Calculated properties

V5Cr (Cmmm) (u: 2.3, j: 0.9, double counting: fixed, bands: pbesol, kelvin: 600) was studied in PBEsol+DMFT at 600 K with U = 2.3 eV, J = 0.9 eV and a fixed double counting, paramagnetic, where its paramagnet's gap by DMFT equals 0.0 eV, its mass enhancement by DMFT equals 1.30, its electronic heat capacity coefficient γ by DMFT, per formula unit equals 28.2 mJ/(mol K²), its paramagnet's largest lasting local moment along one axis by DMFT equals 0.41 μB and its largest instantaneous local moment along one axis by DMFT equals 2.09 μB.

Within PBEsol+DMFT at 600 K with a fixed double counting, paramagnetic, TiMn (Pm-3m) is found to have a paramagnet's gap by DMFT of 0.0 eV, a mass enhancement by DMFT of 1.50, an electronic heat capacity coefficient γ by DMFT, per formula unit of 10.9 mJ/(mol K²), a largest instantaneous local moment along one axis by DMFT of 2.07 μB and a paramagnet's largest lasting local moment along one axis by DMFT of 0.60 μB.

Within PBEsol+DMFT at 600 K with a fixed double counting, paramagnetic, Fe5Ge2 (R-3m) (double counting: fixed, bands: pbesol, kelvin: 600) is found to have a paramagnet's gap by DMFT of 0.0 eV, a paramagnet's largest lasting local moment along one axis by DMFT of 2.34 μB and a largest instantaneous local moment along one axis by DMFT of 2.60 μB.

Ta2Fe3Ge (P63/mmc) (double counting: fixed, kelvin: 600) was studied in r²SCAN+DMFT at 600 K with a fixed double counting, paramagnetic, where its paramagnet's gap by DMFT equals 0.0 eV.

Within PBEsol+DMFT at 600 K with a fixed double counting, paramagnetic, LaCoAl4 (Cmcm) (double counting: fixed, bands: pbesol, kelvin: 600) is found to have a paramagnet's gap by DMFT of 0.0 eV, a mass enhancement by DMFT of 1.13, an electronic heat capacity coefficient γ by DMFT, per formula unit of 6.4 mJ/(mol K²), a paramagnet's largest lasting local moment along one axis by DMFT of 0.09 μB and a largest instantaneous local moment along one axis by DMFT of 1.33 μB.

MnCo4Ga5 (P4/mmm) was studied in r²SCAN+DMFT at 600 K with a fixed double counting, paramagnetic, where its paramagnet's gap by DMFT equals 0.0 eV, its largest instantaneous local moment along one axis by DMFT equals 2.90 μB and its paramagnet's largest lasting local moment along one axis by DMFT equals 2.40 μB.

ThTc2Si2 (I4/mmm) was studied in r²SCAN+DMFT at 600 K with a fixed double counting, paramagnetic, where its paramagnet's gap by DMFT equals 0.0 eV, its mass enhancement by DMFT equals 1.13, its largest instantaneous local moment along one axis by DMFT equals 1.65 μB and its paramagnet's largest lasting local moment along one axis by DMFT equals 0.15 μB.

Within PBEsol+DMFT at 600 K, paramagnetic, Ba3CrN3 (P63/m) is found to have a paramagnet's gap by DMFT of 0.0 eV.

Within r²SCAN+DMFT at 600 K with a fixed double counting, paramagnetic, Ti4SiC2 (Cmcm) is found to have a paramagnet's gap by DMFT of 0.0 eV, a mass enhancement by DMFT of 1.13, an instantaneous local moment by DMFT of 1.558 μB and a lasting local moment by DMFT of 0.10 μB.

Within r²SCAN+DMFT at 600 K with a fixed double counting, paramagnetic, Ti7Sn3H2 (Cmmm) (double counting: fixed, bands: r2scan, kelvin: 600) is found to have a paramagnet's gap by DMFT of 0.0 eV, a mass enhancement by DMFT of 1.30, an electronic heat capacity coefficient γ by DMFT, per formula unit of 26.1 mJ/(mol K²), a paramagnet's largest lasting local moment along one axis by DMFT of 0.23 μB and a largest instantaneous local moment along one axis by DMFT of 1.62 μB.

Within PBEsol+DMFT at 600 K with a fixed double counting, paramagnetic, Nb2Cr2C3 (P4/mmm) (double counting: fixed, bands: pbesol, kelvin: 600) is found to have a paramagnet's gap by DMFT of 0.0 eV, a mass enhancement by DMFT of 2.30, an electronic heat capacity coefficient γ by DMFT, per formula unit of 28.8 mJ/(mol K²), a lasting local moment by DMFT of 1.35 μB and an instantaneous local moment by DMFT of 2.437 μB.

Within PBEsol+DMFT at 600 K with a fixed double counting, paramagnetic, Fe5Ni7 (C2/m) is found to have a paramagnet's gap by DMFT of 0.0 eV, a largest instantaneous local moment along one axis by DMFT of 2.60 μB and a lasting local moment by DMFT of 2.27 μB.

Within PBEsol+DMFT at 600 K with J = 0 eV and a fixed double counting, paramagnetic, Ti4Ni2As3 (Amm2) (j: 0.0, double counting: fixed, bands: pbesol, kelvin: 600) is found to have a paramagnet's gap by DMFT of 0.0 eV, a mass enhancement by DMFT of 1.22, an electronic heat capacity coefficient γ by DMFT, per formula unit of 16.0 mJ/(mol K²), a paramagnet's largest lasting local moment along one axis by DMFT of 0.11 μB and a largest instantaneous local moment along one axis by DMFT of 1.503 μB.